DFT results

With rev-vdW-DF2 on r2SCAN+rVV10 geometries, we obtain for one Pd atom on free-standing monolayer 1H-MoSe2 with one Se vacancy in the upper face (remark: the same calculation in r2SCAN+rVV10 missed its lab check) a binding energy (at its deepest site, against the free atom, positive if bound) of 4.24 eV, an energy relative to the free atom (at the transition state for passing through) of 0.41 eV, an energy relative to an adatom on the pristine sheet (at its deepest site) of -2.07 eV and an energy relative to an adatom on the pristine sheet (at the transition state for passing through) of 2.59 eV. Calculations on the F-O interstitial pair in CuAl2 (I4/mcm, no. 140) (modelled in a 96-site supercell of the θ phase) with r2SCAN (remark: not checked against measurements) yield a binding energy (of the most stable configuration found, positive if they attract) of 0.326 eV. With r2SCAN+rVV10, we obtain for one zinc atom on an unsupported 1H-WSe2 monolayer with a pair of selenium vacancies stacked directly above one another in the two faces (remark: this method missed its lab check) a binding energy (at its deepest site, against the free atom, positive if bound) of 0.33 eV, an energy relative to the free atom (at the transition state for passing through) of 1.57 eV, an energy relative to bulk Zn (at its deepest site) of 1.36 eV, an energy relative to bulk Zn (at the transition state for passing through) of 3.26 eV, an energy relative to an adatom on the pristine sheet (at its deepest site) of -0.14 eV and an energy relative to an adatom on the pristine sheet (at the transition state for passing through) of 1.75 eV. Calculations on one Ru atom on free-standing pristine monolayer h-BN, at 6% biaxial tension with r2SCAN+rVV10 (remark: this method missed its lab check) yield a binding energy (at its deepest site, against the free atom, positive if bound) of 1.47 eV, an energy relative to the free atom (at the transition state for passing through) of 1.69 eV, an energy relative to bulk Ru (at its deepest site) of 5.20 eV and an energy relative to bulk Ru (at the transition state for passing through) of 8.36 eV. Calculations on Rh adatom on free-standing single-layer hexagonal BN with a four-atom vacancy (one N plus its three nearest neighbours) whose 6 rim atoms are singly H-terminated with RPBE on r2SCAN+rVV10 geometries (remark: the same calculation in r2SCAN+rVV10 missed its lab check) yield a binding energy (at its deepest site, against the free atom, positive if bound) of 0.69 eV, an energy relative to the free atom (at the transition state for passing through) of -0.17 eV, an energy relative to an adatom on the pristine sheet (at its deepest site) of -0.09 eV and an energy relative to an adatom on the pristine sheet (at the transition state for passing through) of 0.42 eV. Calculations on the Zr-N pair (Zr on Cu's site and interstitial N) in Cu (Fm-3m) (108-site supercell) with RPBE on rescaled r2SCAN geometries (remark: not checked against measurements) yield a binding energy (of the most stable configuration found, positive if they attract) of 1.177 eV. With r2SCAN+rVV10, we obtain for Mo/1H-MoS2 monolayer with one upper-face S monovacancy (one Mo atom, no substrate) (remark: this method missed its lab check) a binding energy (at its deepest site, against the free atom, positive if bound) of 3.69 eV, an energy relative to the free atom (at the transition state for passing through) of 0.04 eV, an energy relative to bulk Mo (at its deepest site) of 2.30 eV, an energy relative to bulk Mo (at the transition state for passing through) of 6.03 eV, an energy relative to an adatom on the pristine sheet (at its deepest site) of -2.51 eV and an energy relative to an adatom on the pristine sheet (at the transition state for passing through) of 1.22 eV. With r2SCAN+rVV10, we obtain for single In atom on freestanding monolayer 1H-MoS2 with one Mo and its six coordinating S atoms removed (remark: this method missed its lab check; the empty opening is metastable) a binding energy (at its deepest site, against the free atom, positive if bound) of 6.34 eV, an energy relative to bulk In (at its deepest site) of -3.69 eV and an energy relative to an adatom on the pristine sheet (at its deepest site) of -4.94 eV. With rev-vdW-DF2 on r2SCAN+rVV10 geometries, we obtain for one W atom on free-standing monolayer h-BN with a single B vacancy, at 2% biaxial tension (remark: the same calculation in r2SCAN+rVV10 missed its lab check) a binding energy (at its deepest site, against the free atom, positive if bound) of 10.83 eV, an energy relative to the free atom (at the transition state for passing through) of -9.93 eV, an energy relative to an adatom on the pristine sheet (at its deepest site) of -10.45 eV and an energy relative to an adatom on the pristine sheet (at the transition state for passing through) of -9.54 eV. Calculations on one V atom on free-standing monolayer 1H-MoS2 with a 21.8° tilt boundary of pentagons and heptagons, with Mo-Mo bonds with rev-vdW-DF2 on r2SCAN+rVV10 geometries (remark: the same calculation in r2SCAN+rVV10 missed its lab check) yield a binding energy (at its deepest site, against the free atom, positive if bound) of 5.20 eV, an energy relative to the free atom (at the transition state for passing through) of -4.82 eV, an energy relative to an adatom on the pristine sheet (at its deepest site) of -2.54 eV and an energy relative to an adatom on the pristine sheet (at the transition state for passing through) of -2.16 eV. Calculations on one Br atom on free-standing monolayer h-BN with a single N vacancy (the relaxed defect's two sides differ, and one is called the upper) with rev-vdW-DF2 on r2SCAN+rVV10 geometries (remark: barely checked against measurements) yield a binding energy (at its deepest site, against the free atom, positive if bound) of 3.97 eV, an energy relative to ½ Br2 (at its deepest site) of -2.73 eV and an energy relative to an adatom on the pristine sheet (at its deepest site) of -3.38 eV. Calculations on one cadmium atom on free-standing graphene with a single carbon vacancy whose 3 rim atoms are replaced by nitrogen with rev-vdW-DF2 on r2SCAN+rVV10 geometries (remark: the same calculation in r2SCAN+rVV10 missed its lab check) yield a binding energy (at its deepest site, against the free atom, positive if bound) of 0.87 eV, an energy relative to the free atom (at the transition state for passing through) of 3.80 eV, an energy relative to an adatom on the pristine sheet (at its deepest site) of -0.73 eV and an energy relative to an adatom on the pristine sheet (at the transition state for passing through) of 3.94 eV. With r2SCAN+rVV10, we obtain for one Au atom on suspended single-layer 1H-MoS2 with a vacancy cluster of one Mo plus three nearest-neighbour S atoms, cut from the top face (remark: this method missed its lab check) a binding energy (at its deepest site, against the free atom, positive if bound) of 3.54 eV, an energy relative to the free atom (at the transition state for passing through) of -2.85 eV, an energy relative to bulk Au (at its deepest site) of 0.28 eV, an energy relative to bulk Au (at the transition state for passing through) of 0.97 eV, an energy relative to an adatom on the pristine sheet (at its deepest site) of -2.50 eV and an energy relative to an adatom on the pristine sheet (at the transition state for passing through) of -1.81 eV. Calculations on the O-S pair, with O interstitial and S substituting off-center for Al, in Al (Fm-3m, no. 225) (108-site supercell, O–S distance 3.01 Å, 2 shared host neighbors, O coordinated by 4 Al and S by 5 Al) with RPBE on rescaled r2SCAN geometries (remark: not checked against measurements; takes r2SCAN's k-mesh correction, which is too large for this functional; may include binding to the vacancy beside S) yield a binding energy (positive if they attract) of 0.273 eV. Calculations on one Mn atom on free-standing monolayer 1T-PtSe2 with two Se vacancies, one in each face and as close as they can be with HSE06+rVV10 on r2SCAN+rVV10 geometries (remark: the same calculation in r2SCAN+rVV10 missed its lab check; a lower state that displaces an atom of the sheet isn't counted) yield a binding energy (at its deepest site, against the free atom, positive if bound) of 3.96 eV and an energy relative to an adatom on the pristine sheet (at its deepest site) of -2.21 eV. With RPBE on r2SCAN+rVV10 geometries, we obtain for Hf adatom on free-standing 1L 1H-MoS2 with one V_Mo point defect (remark: the same calculation in r2SCAN+rVV10 missed its lab check) a binding energy (at its deepest site, against the free atom, positive if bound) of 12.81 eV and an energy relative to an adatom on the pristine sheet (at its deepest site) of -10.87 eV. With HSE06+rVV10 on r2SCAN+rVV10 geometries, we obtain for one Al atom on free-standing graphene with a divacancy (remark: the same calculation in r2SCAN+rVV10 missed its lab check) a binding energy (at its deepest site, against the free atom, positive if bound) of 5.74 eV, an energy relative to the free atom (at the transition state for passing through) of -1.92 eV, an energy relative to an adatom on the pristine sheet (at its deepest site) of -4.60 eV and an energy relative to an adatom on the pristine sheet (at the transition state for passing through) of -0.79 eV. With r2SCAN+rVV10, we obtain for one Ru atom on free-standing pristine graphene, at 4% biaxial tension (remark: this method missed its lab check) a binding energy (at its deepest site, against the free atom, positive if bound) of 1.96 eV, an energy relative to the free atom (at the transition state for passing through) of 4.41 eV, an energy relative to bulk Ru (at its deepest site) of 4.72 eV and an energy relative to bulk Ru (at the transition state for passing through) of 11.08 eV. Calculations on one tantalum atom on an unsupported 1H-WSe2 monolayer with two neighbouring selenium vacancies on the upper side with RPBE on r2SCAN+rVV10 geometries (remark: the same calculation in r2SCAN+rVV10 missed its lab check) yield a binding energy (at its deepest site, against the free atom, positive if bound) of 5.92 eV, an energy relative to the free atom (at the transition state for passing through) of -1.44 eV, an energy relative to an adatom on the pristine sheet (at its deepest site) of -4.73 eV and an energy relative to an adatom on the pristine sheet (at the transition state for passing through) of -0.25 eV. With rev-vdW-DF2 on r2SCAN+rVV10 geometries, we obtain for Mg/1H-MoTe2 monolayer with one upper-face Te monovacancy (one Mg atom, no substrate) (remark: the same calculation in r2SCAN+rVV10 missed its lab check) a binding energy (at its deepest site, against the free atom, positive if bound) of 1.76 eV, an energy relative to the free atom (at the transition state for passing through) of 1.21 eV, an energy relative to an adatom on the pristine sheet (at its deepest site) of -1.48 eV and an energy relative to an adatom on the pristine sheet (at the transition state for passing through) of 1.49 eV. With RPBE on r2SCAN+rVV10 geometries, we obtain for one Re atom on a perfect GaS monolayer without a substrate (remark: the same calculation in r2SCAN+rVV10 missed its lab check; a second code binds it more weakly) a binding energy (at its deepest site, against the free atom, positive if bound) of 3.34 eV. Calculations on one Mg atom on free-standing monolayer 1H-WSe2 with a vacancy of one W and three of its Se neighbours (cut from the upper face) with r2SCAN+rVV10 (remark: this method missed its lab check) yield a binding energy (at its deepest site, against the free atom, positive if bound) of 2.67 eV, an energy relative to the free atom (at the transition state for passing through) of -2.29 eV, an energy relative to bulk Mg (at its deepest site) of -0.86 eV, an energy relative to bulk Mg (at the transition state for passing through) of -0.48 eV, an energy relative to an adatom on the pristine sheet (at its deepest site) of -2.41 eV and an energy relative to an adatom on the pristine sheet (at the transition state for passing through) of -2.03 eV. Calculations on Re adatom on porous free-standing graphene lacking one six-atom ring, the 6 dangling-bond edge atoms each capped by one F with rev-vdW-DF2 on r2SCAN+rVV10 geometries (remark: the same calculation in r2SCAN+rVV10 missed its lab check; a second code binds it more weakly; a lower state that displaces an atom of the sheet isn't counted) yield a binding energy (at its deepest site, against the free atom, positive if bound) of 0.57 eV. Calculations on one Cu atom on free-standing pristine monolayer 1H-WSe2, at 4% biaxial tension with RPBE on r2SCAN+rVV10 geometries (remark: the same calculation in r2SCAN+rVV10 missed its lab check) yield a binding energy (at its deepest site, against the free atom, positive if bound) of 0.44 eV and an energy relative to the free atom (at the transition state for passing through) of 0.79 eV. Calculations on the Ti-Ti pair (Ti on Ru's site) in Ru (P63/mmc) (96-site supercell, 2.83 Å apart, on lattice sites 2.71 Å apart, sharing 4 host neighbours) with RPBE on rescaled r2SCAN geometries (remark: the same calculation in r2SCAN missed its lab check on indium's pairs in Cu and Ag) yield a binding energy (positive if they attract) of -0.297 eV. Calculations on one Zn atom on free-standing graphene with a six-atom hole (one ring) whose 6 rim atoms are replaced by N with RPBE on r2SCAN+rVV10 geometries (remark: the same calculation in r2SCAN+rVV10 missed its lab check) yield a binding energy (at its deepest site, against the free atom, positive if bound) of 0.83 eV and an energy relative to an adatom on the pristine sheet (at its deepest site) of -0.93 eV. Calculations on lone cobalt atom on a free-standing one-layer 1H-WS2 membrane with a small pore of two neighbouring missing S columns with rev-vdW-DF2 on r2SCAN+rVV10 geometries (remark: the same calculation in r2SCAN+rVV10 missed its lab check) yield a binding energy (at its deepest site, against the free atom, positive if bound) of 3.78 eV, an energy relative to the free atom (at the transition state for passing through) of -2.41 eV, an energy relative to an adatom on the pristine sheet (at its deepest site) of -1.27 eV and an energy relative to an adatom on the pristine sheet (at the transition state for passing through) of 0.09 eV. Calculations on a pair of Al atoms, each substituting for Ir, in Ir (Fm-3m, no. 225) (cell with 108 lattice sites, actual separation 3.83 Å, nominal site separation 3.85 Å, 4 mutual host neighbours) with PBEsol on rescaled r2SCAN geometries (remark: the same calculation in r2SCAN missed its lab check on indium's pairs in Cu and Ag) yield a binding energy (positive if they attract) of -0.119 eV. With rev-vdW-DF2 on r2SCAN+rVV10 geometries, we obtain for Cr adatom on free-standing 1L 1H-MoTe2 with one V_Mo point defect (remark: the same calculation in r2SCAN+rVV10 missed its lab check) a binding energy (at its deepest site, against the free atom, positive if bound) of 7.44 eV, an energy relative to the free atom (at the transition state for passing through) of -2.52 eV, an energy relative to an adatom on the pristine sheet (at its deepest site) of -6.34 eV and an energy relative to an adatom on the pristine sheet (at the transition state for passing through) of -1.42 eV. Calculations on lone Mo atom on a substrate-free pristine 1T-PtS2 single layer with rev-vdW-DF2 on r2SCAN+rVV10 geometries (remark: the same calculation in r2SCAN+rVV10 missed its lab check) yield a binding energy (at its deepest site, against the free atom, positive if bound) of 4.89 eV and an energy relative to the free atom (at the transition state for passing through) of -2.79 eV. Calculations on a defect-free freestanding 1H-WS2 monolayer with one N atom on it with RPBE-D3(0) on r2SCAN+rVV10 geometries (remark: barely checked against measurements; a lower state that displaces an atom of the sheet isn't counted) yield a binding energy (at its deepest site, against the free atom, positive if bound) of 0.88 eV and an energy relative to ½ N2 (at its deepest site) of 4.15 eV. With RPBE on r2SCAN+rVV10 geometries, we obtain for one Ni atom on a suspended 1H-MoS2 monolayer having a single upper-face S vacancy, with 6% biaxial tensile strain (remark: the same calculation in r2SCAN+rVV10 missed its lab check) a binding energy (at its deepest site, against the free atom, positive if bound) of 4.16 eV, an energy relative to the free atom (at the transition state for passing through) of -2.66 eV, an energy relative to an adatom on the pristine sheet (at its deepest site) of -1.30 eV and an energy relative to an adatom on the pristine sheet (at the transition state for passing through) of 0.20 eV.